Task: estimate the PBEsol on r2SCAN geometries result for the recoil ejection of SiF from the surface of H-passivated Si(111) (one H per top-layer Si) after substitution of F for H at 7.8 nm⁻² (outward momentum normal to the surface imparted to the entire SiF moiety, attached via 3 Si–Si bonds with its Si lying 1.61 Å beneath the topmost atom, 1.15 nm² simulation cell, 0 K) (remark: the same calculation in r2SCAN missed its lab check on differences between elements' cohesive energies).
Answer: frozen-atom removal energy (to take neutral SiF far away with every atom frozen) 5.89 eV